Simulation summary

We ran MACE-MPA-0 (machine-learned potential) on BaSrAl4O8 [P1] (remark: doubtful: the cell and its end members may not have kept one structure) and found that its alloy formation enthalpy from the C2 parent compounds SrAl2O4 and BaAl2O4 is 5.254 meV/atom.